DFT results

* aqueous cleavage of the Si-Si bond of Si(OSiH3)(SiH3)2-SiH3 (a cluster model of silicon under its native oxide) by F⁻, extra explicit waters: 3, etchant: 1 M, mechanism: associative: r2SCAN-D4/SMD//B3LYP-D4 (remark: this method missed its lab check; the change with temperature is unreliable) log10 of the reaction rate per bond in 1/s from the Eyring equation at 80 °C with 1 M etchant -1.3